Computed values

the reaction NiCl2* → NiCl* + Cl* on Ni-terminated δ-Ni2Si(100) (axes b < a < c) | harmonic transition-state theory on optB88-vdW//rev-vdW-DF2 (remark: the same calculation in rev-vdW-DF2 missed its lab check on barriers) | 200 °C forward rate constant, log10(k/s⁻¹) 10.2 | 300 °C forward rate constant, log10(k/s⁻¹) 10.7 | 400 °C forward rate constant, log10(k/s⁻¹) 11.0 | log10 of the site-normalized backward rate constant in s⁻¹ at unit coverages, 300 °C 9.7 | log10 γ at 300 °C, γ = reaction probability per gas-surface collision 0.0
the reaction MoI2* + H* → MoI* + HI* on Si-terminated hexagonal MoSi2(10-11) | harmonic transition-state theory on r2SCAN+rVV10//rev-vdW-DF2 (remark: the same calculation in rev-vdW-DF2 missed its lab check on barriers; the saddle is only one stage's, and another may be higher; DFT didn't follow the whole path) | base-10 logarithm of the per-site forward rate constant in s⁻¹ at 200 °C and unit coverages -5.2 | base-10 logarithm of the per-site forward rate constant in s⁻¹ at 300 °C and unit coverages -2.0 | base-10 logarithm of the per-site forward rate constant in s⁻¹ at 400 °C and unit coverages 0.2 | log10 of the site-normalized backward rate constant in s⁻¹ at unit coverages, 300 °C 11.3
reaction Ir(CH2CHCHCH2)(Cp)* → Ir(CH2CHCCH2)(Cp)* + H* on Ir(211) | harmonic transition-state theory on rev-vdW-DF2 (remark: this method missed its lab check on barriers; the barrier may be far too high, as the path may not begin at the reactant's lowest pose) | 200 °C forward rate constant, log10(k/s⁻¹) 8.5 | 300 °C forward rate constant, log10(k/s⁻¹) 9.4 | 400 °C forward rate constant, log10(k/s⁻¹) 10.0 | log10 of the site-normalized backward rate constant in s⁻¹ at unit coverages, 300 °C -2.5 | log10 γ at 300 °C, γ = reaction probability per gas-surface collision 0.0
elementary step Si$_{2}$H$_{6}$* → SiH$_{3}$SiH$_{2}$* + H* on the Si-terminated (111) surface of CoSi$_{2}$ at a preadsorbed Si coverage of 16.1 nm⁻², lateral cell area: 1.12 nm² | harmonic transition-state theory on optB88-vdW//rev-vdW-DF2 (remark: the same calculation in rev-vdW-DF2 missed its lab check on clean surfaces' barriers) | 200 °C forward rate constant, log10(k/s⁻¹) 6.2 | 300 °C forward rate constant, log10(k/s⁻¹) 7.3 | 400 °C forward rate constant, log10(k/s⁻¹) 8.0 | log10 of the site-normalized backward rate constant in s⁻¹ at unit coverages, 300 °C 0.0 | log10 γ at 300 °C, γ = reaction probability per gas-surface collision -4.4
reaction Ru(Me-amd)2(CO)2* → Ru(Me-amd)2(CO)* + CO* on Ru(10-15), Me-amd: N,N'-dimethylacetamidinate | harmonic transition-state theory on optB88-vdW//rev-vdW-DF2 (remark: the same calculation in rev-vdW-DF2 missed its lab check on barriers; DFT didn't follow the whole path) | 200 °C forward rate constant, log10(k/s⁻¹) 7.8 | 300 °C forward rate constant, log10(k/s⁻¹) 8.7 | 400 °C forward rate constant, log10(k/s⁻¹) 9.3 | log10 of the site-normalized backward rate constant in s⁻¹ at unit coverages, 300 °C -2.5 | log10 γ at 300 °C, γ = reaction probability per gas-surface collision 0.0
PH$_{2}$(ads) → PH(ads) + H(ads) on the Mo(110) surface | harmonic transition-state theory on rev-vdW-DF2 (remark: this method missed its lab check on barriers) | 200 °C forward rate constant, log10(k/s⁻¹) 13.0 | 300 °C forward rate constant, log10(k/s⁻¹) 13.1 | 400 °C forward rate constant, log10(k/s⁻¹) 13.0 | log10 of the site-normalized backward rate constant in s⁻¹ at unit coverages, 300 °C 4.2
reaction iPr-amd* → CH3CH(CH3)NCCH3* + CH3CH(CH3)N* on Ni/Si-terminated NiSi(111), iPr-amd: N,N'-diisopropylacetamidinate | harmonic transition-state theory on RPBE//rev-vdW-DF2 | 200 °C forward rate constant, log10(k/s⁻¹) 7.8 | 300 °C forward rate constant, log10(k/s⁻¹) 8.7 | 400 °C forward rate constant, log10(k/s⁻¹) 9.4 | log10 of the site-normalized backward rate constant in s⁻¹ at unit coverages, 300 °C -1.0
reaction Rh(Cp)* + H* → Rh* + CpH* on Rh(111) | harmonic transition-state theory on RPBE//rev-vdW-DF2 (remark: the path may rise further; a lower path, on which other bonds change too, may exist; only an estimate, as no saddle converged) | base-10 logarithm of the per-site forward rate constant in s⁻¹ at 200 °C and unit coverages -6.5 | base-10 logarithm of the per-site forward rate constant in s⁻¹ at 300 °C and unit coverages -3.0 | base-10 logarithm of the per-site forward rate constant in s⁻¹ at 400 °C and unit coverages -0.6 | log10 of the site-normalized backward rate constant in s⁻¹ at unit coverages, 300 °C 9.4
BO* → B* + O* on Al-terminated γ-TiAl(110) | harmonic transition-state theory on optB88-vdW//rev-vdW-DF2 (remark: the same calculation in rev-vdW-DF2 missed its lab check on barriers) | 200 °C forward rate constant, log10(k/s⁻¹) 3.4 | 300 °C forward rate constant, log10(k/s⁻¹) 5.0 | 400 °C forward rate constant, log10(k/s⁻¹) 6.1 | log10 of the site-normalized backward rate constant in s⁻¹ at unit coverages, 300 °C 2.1
conversion of adsorbed CH$_{2}$CN and adsorbed oxygen into adsorbed CHCN and adsorbed OH on Cu(111) | harmonic transition-state theory on rev-vdW-DF2 (remark: this method missed its lab check on barriers) | base-10 logarithm of the per-site forward rate constant in s⁻¹ at 200 °C and unit coverages 5.6 | base-10 logarithm of the per-site forward rate constant in s⁻¹ at 300 °C and unit coverages 6.8 | base-10 logarithm of the per-site forward rate constant in s⁻¹ at 400 °C and unit coverages 7.7 | log10 of the site-normalized backward rate constant in s⁻¹ at unit coverages, 300 °C 6.9
elementary step SiH$_{2}$Cl* + * → SiHCl* + H* on Mo$_{3}$Si(110) with Si termination | harmonic transition-state theory on rev-vdW-DF2 (remark: this method missed its lab check on barriers) | 200 °C forward rate constant, log10(k/s⁻¹) 12.1 | 300 °C forward rate constant, log10(k/s⁻¹) 12.3 | 400 °C forward rate constant, log10(k/s⁻¹) 12.5 | log10 of the site-normalized backward rate constant in s⁻¹ at unit coverages, 300 °C 13.1
decomposition of surface-bound SiH$_{3}$N(CH$_{3}$)$_{2}$ to surface-bound N(CH$_{3}$)$_{2}$ and SiH$_{3}$ on silicon-terminated tetragonal WSi$_{2}$(112) | harmonic transition-state theory on optB88-vdW//rev-vdW-DF2 (remark: the same calculation in rev-vdW-DF2 missed its lab check on barriers) | 200 °C forward rate constant, log10(k/s⁻¹) 5.9 | 300 °C forward rate constant, log10(k/s⁻¹) 7.1 | 400 °C forward rate constant, log10(k/s⁻¹) 7.9 | log10 of the site-normalized backward rate constant in s⁻¹ at unit coverages, 300 °C -0.7 | log10 γ at 300 °C, γ = reaction probability per gas-surface collision -0.3
reaction SiCl* → Cl* + Si* on Si-terminated TiSi(210) (axes b < c < a) | harmonic transition-state theory on rev-vdW-DF2 (remark: this method missed its lab check on barriers) | 200 °C forward rate constant, log10(k/s⁻¹) 11.6 | 300 °C forward rate constant, log10(k/s⁻¹) 11.8 | 400 °C forward rate constant, log10(k/s⁻¹) 12.0 | log10 of the site-normalized backward rate constant in s⁻¹ at unit coverages, 300 °C 9.1
reaction CH2CH* → CH2C* + H* on Si-terminated ZrSi2(021) (axes c < a < b) | harmonic transition-state theory on RPBE//rev-vdW-DF2 | 200 °C forward rate constant, log10(k/s⁻¹) 3.4 | 300 °C forward rate constant, log10(k/s⁻¹) 5.1 | 400 °C forward rate constant, log10(k/s⁻¹) 6.3 | log10 of the site-normalized backward rate constant in s⁻¹ at unit coverages, 300 °C 7.8
reaction Al(CH3CH(CH2)CH3)2(iPr-amd)* → Al(CH3CH(CH2)CH3)2* + iPr-amd* on Al-terminated θ-CuAl2(001), iPr-amd: N,N'-diisopropylacetamidinate | harmonic transition-state theory on r2SCAN+rVV10//rev-vdW-DF2 (remark: the same calculation in rev-vdW-DF2 missed its lab check on barriers) | 200 °C forward rate constant, log10(k/s⁻¹) 5.6 | 300 °C forward rate constant, log10(k/s⁻¹) 6.5 | 400 °C forward rate constant, log10(k/s⁻¹) 7.1 | log10 of the site-normalized backward rate constant in s⁻¹ at unit coverages, 300 °C 4.3 | log10 γ at 300 °C, γ = reaction probability per gas-surface collision -3.2
the reaction AlH(CH3)2Br* → Al(CH3)2Br* + H* on Al-terminated Al3Ti(110) | harmonic transition-state theory on r2SCAN+rVV10//rev-vdW-DF2 (remark: the same calculation in rev-vdW-DF2 missed its lab check on barriers) | 200 °C forward rate constant, log10(k/s⁻¹) 11.5 | 300 °C forward rate constant, log10(k/s⁻¹) 12.0 | 400 °C forward rate constant, log10(k/s⁻¹) 12.3
transfer of CH$_{3}$CH(CH$_{2}$)CH$_{3}$ from adsorbed Al(CH$_{3}$CH(CH$_{2}$)CH$_{3}$)(Me-amd) onto the Al/Rh-terminated RhAl(110) surface to leave adsorbed Al(Me-amd), Me-amd: N,N'-dimethylacetamidinate | harmonic transition-state theory on r2SCAN+rVV10//rev-vdW-DF2 (remark: the same calculation in rev-vdW-DF2 missed its lab check on barriers) | 200 °C forward rate constant, log10(k/s⁻¹) 8.0 | 300 °C forward rate constant, log10(k/s⁻¹) 9.0 | 400 °C forward rate constant, log10(k/s⁻¹) 9.8 | log10 of the site-normalized backward rate constant in s⁻¹ at unit coverages, 300 °C 8.0
C$_{2}$H$_{2}$(a) → 2 CH(a) over the Al/Ni-terminated NiAl(110) facet | harmonic transition-state theory on rev-vdW-DF2 (remark: this method missed its lab check on barriers) | 200 °C forward rate constant, log10(k/s⁻¹) -2.1 | 300 °C forward rate constant, log10(k/s⁻¹) 0.6 | 400 °C forward rate constant, log10(k/s⁻¹) 2.5 | log10 of the site-normalized backward rate constant in s⁻¹ at unit coverages, 300 °C 4.4 | log10 γ at 300 °C, γ = reaction probability per gas-surface collision 0.0
decomposition of chemisorbed or physisorbed AlBr$_{2}$Cl to surface-bound AlBrCl and Br on Al/Sc-terminated Al$_{3}$Sc(111) | harmonic transition-state theory on rev-vdW-DF2 (remark: this method missed its lab check on barriers) | 200 °C forward rate constant, log10(k/s⁻¹) 11.2 | 300 °C forward rate constant, log10(k/s⁻¹) 11.4 | 400 °C forward rate constant, log10(k/s⁻¹) 11.6 | log10 of the site-normalized backward rate constant in s⁻¹ at unit coverages, 300 °C 9.5 | log10 γ at 300 °C, γ = reaction probability per gas-surface collision 0.0
the reaction CpH* → (Cp)* + H* on Al-terminated Al3Ta(110) | harmonic transition-state theory on RPBE//rev-vdW-DF2 | 200 °C forward rate constant, log10(k/s⁻¹) 8.0 | 300 °C forward rate constant, log10(k/s⁻¹) 9.0 | 400 °C forward rate constant, log10(k/s⁻¹) 9.8 | log10 γ at 300 °C, γ = reaction probability per gas-surface collision -8.2
C$_{2}$H$_{5}$(ads) → CH$_{3}$CH(ads) + H(ads) on the Pt(111) surface | harmonic transition-state theory on rev-vdW-DF2 (remark: this method missed its lab check on barriers) | 200 °C forward rate constant, log10(k/s⁻¹) 6.2 | 300 °C forward rate constant, log10(k/s⁻¹) 7.3 | 400 °C forward rate constant, log10(k/s⁻¹) 8.1 | log10 of the site-normalized backward rate constant in s⁻¹ at unit coverages, 300 °C 6.5
splitting of surface-bound Ta(CH$_{3}$O)$_{3}$(NH$_{2}$) into surface-bound Ta(CH$_{3}$O)$_{3}$ and NH$_{2}$ on the nitrogen-terminated (10-11) face of the epsilon phase of TaN | harmonic transition-state theory on optB88-vdW//rev-vdW-DF2 (remark: the same calculation in rev-vdW-DF2 missed its lab check on barriers) | 200 °C forward rate constant, log10(k/s⁻¹) 6.2 | 300 °C forward rate constant, log10(k/s⁻¹) 7.7 | 400 °C forward rate constant, log10(k/s⁻¹) 8.8 | log10 of the site-normalized backward rate constant in s⁻¹ at unit coverages, 300 °C 4.4
the reaction Si2H6* + Cl* → SiH3SiH2* + HCl* on Si-terminated C49-TiSi2(021) (axes a < c < b) | harmonic transition-state theory on optB88-vdW//rev-vdW-DF2 (remark: the same calculation in rev-vdW-DF2 missed its lab check on barriers; DFT didn't follow the whole path) | base-10 logarithm of the per-site forward rate constant in s⁻¹ at 200 °C and unit coverages 3.2 | base-10 logarithm of the per-site forward rate constant in s⁻¹ at 300 °C and unit coverages 4.9 | base-10 logarithm of the per-site forward rate constant in s⁻¹ at 400 °C and unit coverages 6.1 | log10 of the site-normalized backward rate constant in s⁻¹ at unit coverages, 300 °C 10.1
reaction cyclo[C(CH3)CH2CH2CHCH]* → MeCpH* + H* on Sc/Si-terminated ScSi(010) (axes c < a < b), MeCpH: 1-methylcyclopentadiene | harmonic transition-state theory on RPBE//rev-vdW-DF2 (remark: the program warned about an electronic state; the barrier may be too low, as DFT didn't follow the whole path) | 200 °C forward rate constant, log10(k/s⁻¹) 2.8 | 300 °C forward rate constant, log10(k/s⁻¹) 4.5 | 400 °C forward rate constant, log10(k/s⁻¹) 5.7
the reaction MoO(NH2)Cl* + H* → MoO(NH2)* + HCl* on Mo/N-terminated β-Mo2N(001) | harmonic transition-state theory on RPBE//rev-vdW-DF2 (remark: only an estimate, as no saddle converged) | base-10 logarithm of the per-site forward rate constant in s⁻¹ at 200 °C and unit coverages -22.4 | base-10 logarithm of the per-site forward rate constant in s⁻¹ at 300 °C and unit coverages -16.1 | base-10 logarithm of the per-site forward rate constant in s⁻¹ at 400 °C and unit coverages -11.7 | log10 of the site-normalized backward rate constant in s⁻¹ at unit coverages, 300 °C -3.1
reaction RhCp(CO)* → Rh(CO)* + (Cp)* on Si-terminated MnP-type RhSi(011) (axes b < a < c) | harmonic transition-state theory on r2SCAN+rVV10//rev-vdW-DF2 (remark: the same calculation in rev-vdW-DF2 missed its lab check on barriers; a much lower path may exist; DFT didn't follow the whole path) | 200 °C forward rate constant, log10(k/s⁻¹) -2.2 | 300 °C forward rate constant, log10(k/s⁻¹) 0.1 | 400 °C forward rate constant, log10(k/s⁻¹) 1.8 | log10 of the site-normalized backward rate constant in s⁻¹ at unit coverages, 300 °C 3.1
surface reaction HCN(a) → CH(a) + N(a) on the Si termination of HfSi(210) (unit cell axes b < c < a) | harmonic transition-state theory on optB88-vdW//rev-vdW-DF2 (remark: the same calculation in rev-vdW-DF2 missed its lab check on barriers) | 200 °C forward rate constant, log10(k/s⁻¹) 5.9 | 300 °C forward rate constant, log10(k/s⁻¹) 7.2 | 400 °C forward rate constant, log10(k/s⁻¹) 8.1 | log10 of the site-normalized backward rate constant in s⁻¹ at unit coverages, 300 °C -1.8 | log10 γ at 300 °C, γ = reaction probability per gas-surface collision 0.0
elementary step NH$_{3}$* + * → NH$_{2}$* + H* on TaSi$_{2}$(10-12) with Si termination | harmonic transition-state theory on optB88-vdW//rev-vdW-DF2 (remark: the same calculation in rev-vdW-DF2 missed its lab check on barriers) | 200 °C forward rate constant, log10(k/s⁻¹) 3.6 | 300 °C forward rate constant, log10(k/s⁻¹) 5.2 | 400 °C forward rate constant, log10(k/s⁻¹) 6.3 | log10 of the site-normalized backward rate constant in s⁻¹ at unit coverages, 300 °C -1.4 | log10 γ at 300 °C, γ = reaction probability per gas-surface collision -4.0
AlH$_{3}$F(ads) → AlH$_{2}$F(ads) + H(ads) on the W(110) surface | harmonic transition-state theory on rev-vdW-DF2 (remark: this method missed its lab check on barriers) | 200 °C forward rate constant, log10(k/s⁻¹) 12.7 | 300 °C forward rate constant, log10(k/s⁻¹) 12.8 | 400 °C forward rate constant, log10(k/s⁻¹) 12.8 | log10 of the site-normalized backward rate constant in s⁻¹ at unit coverages, 300 °C 10.6
the reaction SiCl2CH3* → CH3* + SiCl2* on Co/Si-terminated CoSi(100) | harmonic transition-state theory on rev-vdW-DF2 (remark: this method missed its lab check on barriers) | 200 °C forward rate constant, log10(k/s⁻¹) 2.9 | 300 °C forward rate constant, log10(k/s⁻¹) 4.6 | 400 °C forward rate constant, log10(k/s⁻¹) 5.8 | log10 of the site-normalized backward rate constant in s⁻¹ at unit coverages, 300 °C 8.2
Ni(CO)$_{4}$* dissociation to Ni(CO)$_{3}$* + CO* on NiSi$_{2}$(111)-Si | harmonic transition-state theory on rev-vdW-DF2 (remark: this method missed its lab check on barriers) | 200 °C forward rate constant, log10(k/s⁻¹) 7.4 | 300 °C forward rate constant, log10(k/s⁻¹) 8.1 | 400 °C forward rate constant, log10(k/s⁻¹) 8.7 | log10 of the site-normalized backward rate constant in s⁻¹ at unit coverages, 300 °C 6.4 | log10 γ at 300 °C, γ = reaction probability per gas-surface collision -5.1
reaction HCl* + O* → OH* + Cl* on Si-terminated NbSi$_{2}$(10-12) | harmonic transition-state theory on rev-vdW-DF2 (remark: this method missed its lab check on barriers; the surface itself rearranges) | base-10 logarithm of the per-site forward rate constant in s⁻¹ at 200 °C and unit coverages 11.1 | base-10 logarithm of the per-site forward rate constant in s⁻¹ at 300 °C and unit coverages 11.1 | base-10 logarithm of the per-site forward rate constant in s⁻¹ at 400 °C and unit coverages 11.2 | log10 of the site-normalized backward rate constant in s⁻¹ at unit coverages, 300 °C 4.7